Calculated properties

Calculations on Mn5Co2 (space group R-3m) with r2SCAN yield a mean atomic volume of 12.7 Å³ per atom.

Calculations on antifluorite Mg₂Ge with the RPA on formation and cohesion (on r²SCAN's orbitals) yield a ΔE_f^RPA of -0.38 eV/atom and an E_coh (RPA) of 2.58 eV/atom. In the lab, it shows a formation enthalpy of -115 kJ/mol.

Calculations on a (10-17)-oriented Y₂Al₃Si surface (space group R-3m) with r2SCAN yield a work function Φ of 3.27 eV.

Calculations on Sr2Pt2In (space group C2/c) with r²SCAN+rVV10 yield a crystal elongation from the Wulff construction of 1.03, an ECS flatness of 1.01, a percentage of total facet area from the dominant form in the equilibrium morphology of 16 %, an average surface energy γ_avg of the Wulff particle of 0.997 J m⁻², an E_f of a 5 nm nanoparticle of -0.702 eV/atom and a Wulff shape sphericity Ψ of 0.96.

With the study of doping limits (r²SCAN+rVV10, against HSE06's band edges), we obtain for MgTe (space group F-43m) an n-type doping limit below the conduction band minimum of -0.04 eV, a p-type dopability limit above the valence band edge of 0.31 eV and a higher of the two doping limits, each measured into the gap from its band edge of 0.31 eV.

With r2SCAN, we obtain for ZrMoN2 (space group R-3m) a mean atomic volume of 11.0 Å³ per atom.

Calculations on a (3 1 0)-oriented Sc₆Ru₇Al₁₆ surface (space group Fm-3m) with r²SCAN+rVV10 yield a surface energy γ of 2.14 J m⁻².

Calculations on Sr₂DyMoO₆ (space group P2₁/c) with HSE06 yield a formation energy per atom of -2.86 eV/atom.

Calculations on Li₂MgSiO₄ (space group Pc) with r2SCAN yield a formation energy per atom of -2.82 eV/atom.

With r2SCAN, we obtain for V₁₆Se₁₅Br (space group Cm) a formation energy per atom of -0.99 eV/atom.

Calculations on Ta₄C₂N (space group R-3m) with PBEsol yield a ρ_calc of 15.02 g/cm³, an energy relative to the most stable decomposition products of 63 meV atom⁻¹ and a DOS at the Fermi level of 0.30 per eV per atom.

Calculations on NaLiO (space group P4/nmm) with r2SCAN yield a ρ_calc of 2.57 g/cm³, an energy relative to the most stable decomposition products of 8 meV atom⁻¹ and a cohesive energy (E_coh) of 3.49 eV/atom.

Calculations on the (100) surface of NaCdAsO4 (space group Pnma) (on: cation) with r2SCAN yield an E_ads(H₂O) on a metal or metalloid ion of -1.07 eV, an E_ads(NH₃) on a metal or metalloid ion of -1.23 eV and a cation-site adsorption energy of H₂O relative to that of NH₃ of 0.16 eV.

Calculations on interstitial Se in NiZnSb (space group F-43m) with r2SCAN (remark: with one Ni atom pushed out of its site, with the framework broken) yield a binding energy E_b of one inserted Se atom of -2.30 eV.

Calculations on cubic perovskite SrTaO₃ (space group Pm-3m) with r2SCAN yield an elastic shear modulus of 88 GPa and an E of 231 GPa.

With r2SCAN, we obtain for a (10-12)-oriented Hf₂ZrC₃ surface (space group P-3m1) a r2SCAN-calculated energy of nondissociative adsorption of H₂O of -0.71 eV.

With HSE06, we obtain for Ca₅ZnO₆ (space group C2/m) a calculated min. direct gap of 5.22 eV.

With r2SCAN, we obtain for an interstitial N atom in Ni₃Si₄ (space group R-3m) a partial atomic volume of a single added N atom of 8.5 Å3 and a change in total magnetization of the cell upon insertion of one N atom of 0.00 μ_B.

With r²SCAN+rVV10, we obtain for ThBi₂ (space group P4/nmm) a formation energy per atom of -0.69 eV/atom.

Calculations on Fe₁₃Ti₇O₃₀ (space group P1) with r²SCAN+U yield a net spin moment of 0.24 Bohr magnetons per atom.

Calculations on a (0 0 1)-oriented BiZr₂O₂ surface (space group I4/mmm) with r2SCAN yield a work function Φ of 5.07 eV.

With PET-MAD, on structures that it relaxed and DFT didn't, we obtain for a (1 1 1)-oriented Cr23C6-type Co₂₃B₆ surface (remark: on (111), next to Co) an activation energy for N₂* dissociation (ML potential energies and geometries) of 0.29 eV and a dissociative adsorption energy of N₂ with fragments on neighboring sites, relaxed and evaluated with a machine-learned potential of -2.34 eV.

With r²SCAN+rVV10, we obtain for Ba₃O₂ (space group I4₁md) a net spin moment of 0.00 Bohr magnetons per atom.

Calculations on a (1 0 1)-oriented TaAu surface (space group P4/mmm) with r2SCAN yield a surface energy γ of 1.88 J m⁻².

Calculations on a (2-1-16)-oriented Zr₂Te₃ surface (space group R-3) with r²SCAN+rVV10 yield a work function Φ of 4.06 eV.

With r2SCAN, we obtain for NaTbSe2 (space group I41/amd) a splitting between the lowest and next conduction bands at the conduction band minimum of 1.15 eV, a smallest energy separation to the next band among states near the valence band maximum of 0.00 eV, a m_h* along the lightest direction of 0.48 mₑ, a largest principal effective mass of holes of 1.05 mₑ, an energy separation between the VBM and the opposite-spin valence band edge of 0.00 eV and a VB1–VB2 splitting at the VBM of 0.06 eV.

With r2SCAN, we obtain for MgCuSn (space group F-43m) a net spin moment of 0.00 Bohr magnetons per atom.

Calculations on PdGa15Ge4Sb8Te4 (space group Cm) with r²SCAN+rVV10 yield an elastic shear modulus of 28 GPa and an E of 72 GPa.

With r2SCAN, we obtain for LuGa(BO₃)₂ (space group R-3) an elastic shear modulus of 87 GPa and an E of 227 GPa.

With r²SCAN+U, we obtain for BaMnF₄ (space group Cmc2₁) a ρ_calc of 4.66 g/cm³ and an energy relative to the most stable decomposition products of -5 meV atom⁻¹. Experimentally, BaMnF4 (Cmc21) has a density of 4.59 g/cm³.

With BEEF-vdW, on RPBE's structures, we obtain for a (1 0 0)-oriented Mg₄Rh₃Zn surface (space group I4/mmm) (slab: large) an E_ads(Cl) from BEEF-vdW of -1.64 eV, a BEEF-vdW-computed energy of adsorption for OH of -1.12 eV and a BEEF-vdW adsorption energy of Cl relative to that of OH of -0.52 eV.

Calculations on Mg₃PuN₄ (space group P2/c) with r2SCAN yield a maximum magnetic moment on an individual atom of 2.23 μ_B, a μ_0M_s of 0.00 T and a ferromagnetic stabilization energy relative to the lowest competing magnetic order of -4 meV per magnetic atom.